Calculated properties

r2SCAN run on PdAsSe (space group P213) finished: lattice parameter a = 6.143 Å, density = 7.459 g/cm^3, avg. NN distance r_NN = 2.460 Å, shortest interatomic contact = 2.428 Å; vs lab value: a = 6.095 Å (ullmannite type, single crystal, synthetic, single-crystal XRD); PdAsSe (kalungaite, Pa-3): density = 7.59 g/cm³ (calculated from X-ray cell, natural mineral)
PBEsol run on cubic Ag2S (space group No. 224) finished: lattice parameter a = 5.328 Å, density = 5.441 g/cm^3, avg. NN distance r_NN = 2.307 Å, S–neighbour distance averaged over the 4 closest atoms = 2.307 Å; vs lab value: Ag2S (α, monoclinic, P21/c): density = 7.3 g/cm³
PBEsol run on rhombohedral AgHF2 (space group No. 166), (11-20) surface, d_slab = 9.3 Å finished: γ_surf = 0.2 J/m^2
PET-OMat-S (machine-learned potential) run on rhombohedral PbSnSTe (space group No. 160), (11-20) surface, d_slab = 8.6 Å finished: γ_surf = 0.2 J/m^2
r2SCAN run on tetragonal ThPd2Si2 (space group No. 139), (100) surface, d_slab = 6.3 Å finished: avg. NN distance r_NN = 2.554 Å, extent of the slab's atomic coordinates along the surface normal = 4.456 Å, shortest interatomic contact = 2.367 Å
PET-OMAD-S (machine-learned potential) run on monoclinic TiPtSi2 (space group No. 11), (010) surface, d_slab = 7.4 Å finished: γ_surf = 1.8 J/m^2
PBE0@PBE run on monoclinic GaAl2P2As (space group No. 8) finished: calculated E_gap = 2.8 eV
PBE run on fluorite-type Al2Cu (space group No. 225) finished: lattice parameter a = 5.786 Å